DFT results

Calculations on zinc-blende AlAs (F-43m) (under biaxial strain of -0.5% in the (001) plane) with DFT-PBE yield a density of 3.613 g/cm³, a mean distance to the nearest neighbour of 2.478 Å, a shortest distance from As to its first shell of neighbours of 2.478 Å, a longest distance from As to its first shell of neighbours of 2.478 Å and a strain normal to the (001) plane of 0.470 %. When unstrained AlAs (zincblende, F-43m) is measured, the density is 3.74 g/cm³ (300 K).
Calculations on tetragonal GaBAs2 (P-4m2) with DFT-PBE yield a shear modulus (Hill average) of 64.32 GPa, a Young's modulus (Hill average) of 154.8 GPa, an elastic constant C11 of 177.9 GPa, an elastic constant C12 of 24.44 GPa and an elastic constant C13 of 52.60 GPa.